Crystal & Space group & Case & Method & Remark & Result \\
\hline
trigonal CaYZn$_{2}$Ge$_{2}$ & P$\bar{3}$m1 & - & HSEsol & - & calculated E$_{g}$ 0.0 eV \\
monoclinic InAlS$_{2}$ & Cm & - & rVV10 & - & electron band mass 0.27 m0 \\
tetragonal Al$_{4}$PBiSb$_{2}$ & P$\bar{4}$m2 & - & DFT-PBEsol & - & orientationally averaged effective hole mass (harmonic average) 0.141 m0; shear modulus (VRH average) 29.74 GPa; Hill Young's modulus E$_{H}$ 76.02 GPa; single-crystal elastic constant C11 104.2 GPa; single-crystal elastic constant C12 25.55 GPa \\
Pd4Se7S & P3m1 & - & r2SCAN+D3(BJ) & - & mean atomic volume 19 A^3/atom \\
trigonal FeMo$_{3}$Al$_{2}$ & P3m1 & - & DFT-PBEsol & not the ground state & bulk modulus 198 GPa \\
orthorhombic HgPb$_{3}$S$_{2}$Se$_{2}$ & Pmm2 & - & DFT-r2SCAN & - & formation energy from the elements -0.5 eV/atom \\
solid hydrogen peroxide (HO) & - & at p = 4 GPa & r2SCAN+D3(BJ) & - & lowest zone-centre optic mode frequency (negative when imaginary) 118.7 cm-1 \\
cubic TiCu$_{2}$Al & Fm$\bar{3}$m & uniaxial strain ε = +3% along [110] & AM05 & - & density of states within about 0.2 eV of the Fermi energy 0.435 states/eV per atom; mean magnitude of the group velocity on the Fermi surface 4.789 10⁵ m/s; strain energy E$_{s}$ 6.155 meV per atom; uniaxial stress σ (positive in tension) 5.342 GPa \\
Hf2MoIn & P4/mmm & - & DFT-HSE06 & without LO-TO splitting & highest phonon wavenumber at q = 0 (without LO–TO splitting) 206 cm-1 \\
orthorhombic KRbNa$_{2}$Cd$_{2}$Te$_{4}$ & C222 & - & DFT-PBEsol & - & orientationally averaged effective hole mass (harmonic average) 0.298 m0; shear modulus (VRH average) 7.01 GPa; Hill Young's modulus E$_{H}$ 18.68 GPa; highest phonon frequency at q = 0 for the cell used in the calculation 216.6 cm-1; alloy formation enthalpy from the I$\bar{4}$m2 parent compounds RbNaCdTe$_{2}$ and KNaCdTe$_{2}$ 0.469 meV per atom; Poisson's ratio from the Hill-averaged bulk and shear moduli 0.333 \\
tetragonal Be$_{2}$Zn$_{3}$S$_{4}$Se & I$\bar{4}$m2 & - & DFT-r2SCAN & without LO-TO splitting & highest phonon wavenumber at q = 0 (without LO–TO splitting) 593 cm-1 \\
hexagonal In$_{3}$PAs$_{2}$ & P6$_{3}$mc & - & GFN1-xTB (tight binding) & - & single-crystal elastic constant C44 13.21 GPa; Poisson's ratio from the Hill-averaged bulk and shear moduli 0.363; empirically estimated Vickers hardness 2.640 GPa; aggregate compressional wave velocity V$_{P}$ 3.919 km s⁻¹; transverse elastic wave velocity in the polycrystal 1.819 km s⁻¹; elastic-constant Debye temperature T$_{D}$ 202.0 K \\
monoclinic MgHgO$_{2}$ & C2/c & - & DFT-PBEsol & - & formation energy from the elements -1.6 eV/atom \\
tetragonal SrAl$_{2}$S$_{4}$ & I422 & (110) plane strained biaxially by +1.6% & GW (G0W0@r2SCAN) & - & calculated E$_{g}$ 5.7 eV \\
MnP-type NiSi & - & uniaxial strain ε = -1% along [100] & HSE12 & - & density of states within about 0.2 eV of the Fermi energy 0.180 states/eV per atom; strain energy E$_{s}$ 0.759 meV per atom; uniaxial stress σ (positive in tension) -1.607 GPa \\
rhombohedral FeScF$_{6}$ & R$\bar{3}$ & - & DFT-HSE06 & doubtful; without LO-TO splitting & highest phonon wavenumber at q = 0 (without LO–TO splitting) 659 cm-1 \\
cubic ZnAg$_{3}$ & Pm$\bar{3}$m & - & DFT-r2SCAN & - & lowest zone-centre optic mode frequency (negative when imaginary) 97.92 cm-1 \\
rhombohedral NaAg$_{2}$YCl$_{6}$ & R$\bar{3}$ & - & DFT (LDA) & - & formation energy from the elements -1.6 eV/atom \\
Ru3CoNi2 & Pmmm & - & DFT-PBEsol & - & density of states within about 0.2 eV of the Fermi energy 1.332 states/eV per atom; spin polarization near the Fermi level -9.21 %; shear modulus (VRH average) 143.9 GPa; Hill Young's modulus E$_{H}$ 370.1 GPa; largest on-site spin moment 0.956 μ_B; Poisson's ratio from the Hill-averaged bulk and shear moduli 0.286 \\
monoclinic NaPS & P2$_{1}$/m & - & SevenNet-0 (machine-learned potential) & without LO-TO splitting & highest phonon wavenumber at q = 0 (without LO–TO splitting) 473 cm-1 \\
monoclinic MgCdZnO$_{3}$ & Cm & - & DFT-HSE06 & - & calculated minimum direct energy gap 2.410 eV \\
trigonal Mg$_{5}$ZnO$_{6}$ & P$\bar{3}$m1 & at p = 5 GPa & DFT-PBEsol & - & mean atomic volume 9 A^3/atom \\
trigonal SrZnO$_{2}$ & P3$_{1}$21 & - & DFT-PBEsol & - & bulk modulus 101 GPa \\
PtAuAg2 & P4mm & - & DFT-r2SCAN & - & lattice parameter a 2.845 Å; lattice constant c 8.252 Å; crystal density 15.11 g cm⁻³; average nearest-neighbor distance ⟨d$_{NN}$⟩ 2.844 Å \\